Computed values

## CaMoSiO$_5$ (space group C2/c, #15), point defect $\mathrm{v_{O}}^{×}$ (site 3 of 3), 32-atom cell, chemical potentials of the pure elements
DFT-LDA results
remark: doubtful: it includes the strain energy of another functional's geometry
defect formation enthalpy ΔH$_f$: 5.87 eV